First-principles data

optB88-vdW//rev-vdW-DF2 predicts that H2O* dissociation to OH* + H* on CH2CHCH2/Ru(0001) with 2.9 CH2CHCH2 species/nm² (periodic surface cell of 1.02 square nanometres) (remark: the same calculation in rev-vdW-DF2 missed its lab check on clean surfaces' barriers; any barrier to entering the layer is left out) has an ETS − E(gas-phase reactant) of 0.20 eV.